First-principles data

| formula | space group | system | functional | bulk resistivity at room temperature [μΩ·cm] |
|---|---|---|---|---|
| Rh3Sn | P63/mmc | on the lattice of Ni3Sn | DFT-PBEsol | 14.6 |